Simulation summary

B3LYP-D4/C-PCM run on AlCl2(H2O)–NHAl(OH)2(H2O) molecule in water, before the bond indicated by the dash is attacked finished: Al(central)–N(leaving) bond length = 1.907 Å
B3LYP-D4/C-PCM run on second transition state of Al-N bond breaking during aqueous etching of AlN with HF (modeled by the Al(OH)F(H2O)-NHAl(OH)2(H2O) cluster), 3 further explicit waters, etchant at 1 mol/L, a path on which the metal first binds the new group; at this point: Al-N breaks finished: Al(central)–N(leaving) bond length = 3.511 Å, imaginary-mode frequency νi (magnitude) = 61 cm-1
ωB97X-D3(BJ) run on the reactant complex of the gas-phase protolysis Al(N(CH3)2)3 + N2H4 → Al(N(CH3)2)2(NH2NH) + HN(CH3)2, singlet finished: r(Al–N) of the scissile bond = 1.82 Å, Mayer bond order of the Al–N bond broken in the reaction = 0.99, r(H–N) of the scissile bond = 1.02 Å, Mayer bond order of the H–N bond broken in the reaction = 0.97, r_Al–N (bond formed during the reaction) = 2.07 Å, Mayer bond order of the Al–N bond formed in the reaction = 0.62